* 4H-SiC, P_{C}-Ti_{Si} associate, 4H, q = +1, point group C3v: HSE06 at r2SCAN's lattice mean distance from P to 3 Si neighbours (for the defect's P) 2.161 Å